First-principles data

Task: estimate the LDA result for AuH₄WNTe₄ (I-4, No. 82).
Answer: atomic volume 19.5 A^3/atom